Compound & Symmetry & Case & Theory & Remark & Result \\
\hline
Mg3LuSc2N3O3 & C2/m & - & DFT (PBEsol) & doubtful & mean electronic dielectric constant ε$_∞$ 7.917; long-wavelength index of refraction (isotropic average) 2.814 \\
Nb$_2$PtSi$_2$ & P4/mbm, No. 127 & Pt-site Co, 1-in-6 replacement & optPBE-vdW & doubtful: it includes the strain energy of another functional's geometry & ΔE$_{sub}$ 0.51 eV \\
Tm & - & (001) slab, t ≈ 8 Å, outermost Tm atoms replaced with Zr & PBEsol+U & doubtful & density of states N(E) averaged over approximately E$_F$ ± 0.2 eV 2.130 states/eV per atom; spin polarisation in the vicinity of the Fermi level 11.22 % \\
SrV3O8 & C2/m & (100) surface, 12.9 Å film & r2SCAN meta-GGA & - & γ$_{surf}$ 1.11 J m-2 \\
Pt$_6$Ni$_5$Al & C2/m, No. 12 & - & PET-OMat-S (machine-learned potential) & without LO-TO splitting & highest Γ-point phonon frequency 302 cm-1 \\
Ni$_2$ZrGe$_2$ (100) surface & P4/nmm, No. 129 & film 3.8 angstroms in thickness & DFT (PBEsol) & - & density of states N(E) averaged over approximately E$_F$ ± 0.2 eV 0.912 states/eV per atom \\
Cd$_2$In$_2$O$_5$ (11$\bar{2}$0) surface & R3m, No. 160 & film 5.3 angstroms in thickness & HSE06 hybrid DFT & - & calculated smallest direct gap 1.836 eV \\
Ru & R-3m & (11-20) surface, 4.0 Å film & r²SCAN+SOC & doubtful: it includes the strain energy of another functional's geometry & γ$_{surf}$ 3.28 J m-2 \\
AgCu8 & R-3 & (10-11) surface, 15.1 Å film & SG4 & - & density of states N(E) averaged over approximately E$_F$ ± 0.2 eV 0.302 states/eV per atom \\
Sc3S2 & R-3c & - & r2SCAN meta-GGA & - & density of states N(E) averaged over approximately E$_F$ ± 0.2 eV 0.719 states/eV per atom \\
VPt$_4$ (101) surface & I4/m, No. 87 & film 9.8 angstroms in thickness & HSE06 hybrid DFT & - & work function Φ 5.04 eV \\
LaCuIn3 & I4mm & (100) surface, 4.5 Å film & WC & doubtful: it includes the strain energy of another functional's geometry & γ$_{surf}$ 1.00 J m-2 \\
TaSnPt$_2$Se$_8$ & Pm, No. 6 & ultrathin sheet, 1-layer slab & rVV10 & - & work function Φ 5.25 eV \\
ordered Rb$_{0.5}$K$_{0.5}$SbS$_2$ & C2, No. 5 & Sb-site Sn (site 2 of 2), 1-in-8 replacement & r²SCAN+rVV10 & - & ΔE$_{sub}$ 0.24 eV \\
V$_3$W & P4/mmm, No. 123 & W-site Nb, 1-in-8 replacement & r²SCAN-L & - & density of states N(E) averaged over approximately E$_F$ ± 0.4 eV 1.396 states/eV per atom \\
monoclinic BrCl$_{2}$Ru & Cc & neutral missing chlorine atom (site 1 of 2), 32-site supercell, all Δμ = 0 relative to the elemental phases & MACE-MPA-0 (machine-learned potential) & doubtful: it includes the strain energy of another functional's geometry & ΔE$_f$ 2.20 eV \\
PtAl$_4$Ge (101) surface & P4/mmm, No. 123 & film 10.3 angstroms in thickness & r2SCAN meta-GGA & - & γ$_{surf}$ 0.97 J m-2 \\
V$_2$Pt$_3$S$_3$Se$_7$ & Cm, No. 8 & ultrathin sheet, 1-layer slab & HSE06+D3(BJ) & - & maximum local spin moment 1.260 μB \\
TaPt$_4$Zn$_3$ & P4/mmm, No. 123 & - & PET-MAD-S 1.6 (machine-learned potential) & - & shear modulus (VRH average) 67.52 GPa; aggregate Young's modulus Y (VRH) 179.6 GPa; elastic stiffness constant C$_{11}$ 262.2 GPa; elastic stiffness constant C$_{12}$ 116.0 GPa; elastic stiffness constant C$_{13}$ 157.4 GPa; elastic stiffness constant C$_{33}$ 201.6 GPa \\
Ti5Zn4Ga & P4/mmm & - & DFT (PBEsol) & - & average volume per atom 14.9 Å^3/atom \\
BeCu$_2$I$_4$ & I$\bar{4}$2m, No. 121 & - & WC & - & average electron effective mass 0.23 m_0 \\
Bi2SbAs5Te6 & Pm & - & MACE-MPA-0 (machine-learned potential) & - & shear modulus (VRH average) 14.27 GPa; aggregate Young's modulus Y (VRH) 36.93 GPa; Γ-point frequency of the computational cell's topmost phonon branch 180.4 cm-1; formation energy referenced to the Pm phases of Bi$_3$As$_5$Te$_6$ and Sb$_3$As$_5$Te$_6$ -1.079 meV per atom; Poisson's ratio ν$_H$ in the Hill approximation 0.294; polycrystalline longitudinal sound velocity 2.712 km/s \\
Ca$_5$Ge$_3$ & I4/mcm, No. 140 & Ge-site Sb (8-fold site), 1-in-12 replacement & r2SCAN meta-GGA & - & density of states N(E) averaged over approximately E$_F$ ± 0.4 eV 0.271 states/eV per atom \\
ordered Sb$_2$PTe$_{0.5}$S$_{1.5}$ & Cm, No. 8 & - & DFT-LDA & doubtful: it includes the strain energy of another functional's geometry & E$_f$ -0.17 eV/atom \\